First-principles data

r2SCAN+rVV10 predicts that a rearranged configuration of the OH-covered amorphous Al2O3 surface after exchange of 1.8 OH groups per nm² for Br (1.11 nm² surface cell) (remark: a rebuilt layer, which a real surface needn't reach; one patch of a glass that a learned potential made) has a valence band edge of the top half of the slab, referenced to the vacuum level of -7.33 eV and a LUMO energy of the top half of the slab with respect to the vacuum level of -2.37 eV.
r2SCAN+rVV10 predicts that hydroxylated bixbyite In2O3(111), with 3.4 bridging OH per nm², after adsorbing 3.4 HF per nm² (1.78 nm² cell) (remark: a rebuilt layer, which a real surface needn't reach) has a valence band edge of the top half of the slab, referenced to the vacuum level of -7.36 eV and a LUMO energy of the top half of the slab with respect to the vacuum level of -5.42 eV.
HSE06//r2SCAN+rVV10 gives initially unpassivated AlN(10-10) with hydrogen adsorbed to an areal density of 19.4 atoms/nm² (0.93 nm² surface cell) (remark: a rebuilt layer, which a real surface needn't reach) a valence band edge of the top half of the slab, referenced to the vacuum level of -7.49 eV.
r2SCAN+rVV10 gives initially bare β-Si3N4(10-10), after adsorbing 6.8 HCl per nm² (1.32 nm² cell) (remark: a rebuilt layer, which a real surface needn't reach) a valence band edge of the top half of the slab, referenced to the vacuum level of -6.34 eV and a LUMO energy of the top half of the slab with respect to the vacuum level of -1.64 eV.
HSE06//r2SCAN+rVV10 gives initially bare GaN(10-10), after adsorbing 6.1 F per nm² (0.99 nm² cell) (remark: a rebuilt layer, which a real surface needn't reach) a valence band edge of the top half of the slab, referenced to the vacuum level of -7.96 eV and a LUMO energy of the top half of the slab with respect to the vacuum level of -4.70 eV.
r2SCAN+rVV10 predicts that the (010) surface of β-Ga2O3, hydroxylated with 5.8 terminal and 5.8 bridging OH groups per nm², following adsorption of 1.5 HF per nm² (1.37 nm² surface cell) has a valence band edge of the top half of the slab, referenced to the vacuum level of -7.22 eV and a LUMO energy of the top half of the slab with respect to the vacuum level of -3.70 eV.
HSE06//r2SCAN+rVV10 predicts that initially unpassivated InP(110) with chlorine adsorbed to an areal density of 16.3 atoms/nm² (1.47 nm² surface cell) (remark: a rebuilt layer, which a real surface needn't reach; r2SCAN+rVV10 missed its lab check on level shifts) has a valence band edge of the top half of the slab, referenced to the vacuum level of -6.92 eV and a LUMO energy of the top half of the slab with respect to the vacuum level of -5.42 eV.
r2SCAN+rVV10 predicts that a rearranged form of bare monoclinic HfO2(001), after adsorbing 8.5 HCl per nm² (1.05 nm² cell) (remark: a rebuilt layer, which a real surface needn't reach) has a valence band edge of the top half of the slab, referenced to the vacuum level of -8.26 eV and a LUMO energy of the top half of the slab with respect to the vacuum level of -4.31 eV.